Simulation summary

1. MoSSe in Pnnm, sheet, 1 layer thick: HSE06+BSE binding energy Eb of the lowest-energy direct exciton 0.509 eV, energy of the lowest optically active exciton 1.658 eV
2. SrIr2SnSb in P4/nmm, (100) face, 8.8 Å thick film: HSE06 hybrid DFT DOS near EF (about ±0.2 eV) 0.390 states/eV per atom
3. GeSi3C3Sn in P1, neutral native Sn interstitial, supercell size: 32 atoms: DFT-LDA DOS near EF (about ±0.4 eV) 0.147 states/eV per atom
4. MgScGa in Pnma: DFT (PBEsol) DOS near EF (about ±0.4 eV) 0.587 states/eV per atom
5. CaAl2Te4 in I422, As substituting for Te, site fraction 1/16: HSE06 hybrid DFT theoretical widest band gap in the vicinity of the Fermi level 1.897 eV, theoretical energy of the lowest unoccupied state relative to the highest occupied state 0.000 eV
6. In5AlAs2Sb4 in P1, neutral Sb vacancy (site 4 of 4), supercell size: 36 atoms, reference: pure elements: HSE06 hybrid DFT (remark: doubtful: it includes the strain energy of another functional's geometry) defect formation energy 3.36 eV
7. Y4Al4O11 in Pm, Zr substituting for Y (site 1 of 4), site fraction 1/8: HISS theoretical widest band gap in the vicinity of the Fermi level 3.447 eV, theoretical energy of the lowest unoccupied state relative to the highest occupied state 2.530 eV, net spin magnetization integrated over the cell 1 μ_B, largest atomic spin magnetic moment 0.559 μ_B
8. K4ZnAsP in R3m: MACE-MPA-0 (machine-learned potential) bulk elastic modulus 15 GPa
9. Ti3Fe5RuSi3 in Imm2: r2SCAN meta-GGA harmonic average of the effective mass of holes over crystal directions 0.433 m_e, isotropic shear modulus μ (Hill approximation) 162.8 GPa, VRH-averaged elastic modulus E 401.8 GPa, excess enthalpy over a mechanical mixture of Fm-3m TiFe2Si and Fm-3m TiRu2Si 21.68 meV/atom, νH 0.234, longitudinal acoustic velocity (polycrystalline average) 8.046 km/s
10. Au2Cu in P-62m: HSE06 hybrid DFT DOS near EF (about ±0.4 eV) 0.239 states/eV per atom
11. HfPd2Si2 in I4/mmm, (100) face, 3.9 Å thick film: WC (remark: doubtful: it includes the strain energy of another functional's geometry) surface energy σ 1.81 J m-2
12. AcScTeO6 in P312, (11-20) surface, 5.4 Å film: r2SCAN meta-GGA CBM depth below vacuum 4.01 eV
13. PdAu3In in C2/c, Cd substituting for In, 1 in 6: SevenNet-l3i5 (machine-learned potential) substitution energy 0.13 eV
14. Ca2CoNiN2 in Pmmm, neutral N vacancy (next to 2 Co), supercell size: 24 atoms, reference: pure elements: r2SCAN meta-GGA defect formation energy 2.93 eV
15. AlB2-type TaB2 in P6/mmm, V substituting for Ta, 1 in 8: PET-OMat-S (machine-learned potential) substitution energy -0.24 eV
16. modified-fluorite RuO2, Y substituting for Ru, site fraction 1/8: DFT (PBEsol) substitution energy -4.96 eV
17. RuPdP in F-43m, (110) face, 9.8 Å thick film: HSEsol DOS near EF (about ±0.2 eV) 0.315 states/eV per atom
18. RuCo2Ag in P3m1, (11-20) surface, 5.3 Å film: DFT (PBEsol) surface energy σ 2.25 J m-2
19. B2 IrAl in Pm-3m, Ga substituting for Ir, site fraction 1/16: HSE12 DOS near EF (about ±0.4 eV) 0.172 states/eV per atom
20. ScAgSe2 in P-421m, neutral Sc vacancy, 32-atom cell, from the pure elements: AM05 (remark: doubtful: it includes the strain energy of another functional's geometry) defect formation energy 5.50 eV
21. Fe2Ga2S5 in P-3m1, sheet, 2 layers: r2SCAN meta-GGA (remark: not the ground state) theoretical band gap 0.38 eV
22. Ba3CaSn2O9 in P-3m1: HSE06 hybrid DFT DOS near EF (about ±0.4 eV) 0.663 states/eV per atom
23. MgAu8Ga2 in P-1, neutral Mg-on-Ga antisite defect, supercell size: 33 atoms: HSE06 hybrid DFT DOS near EF (about ±0.4 eV) 0.205 states/eV per atom
24. bixbyite In2O3, Ti substituting for In (site 1 of 2), site fraction 1/16: HSE06 hybrid DFT (remark: doubtful: it includes the strain energy of another functional's geometry) substitution energy -3.11 eV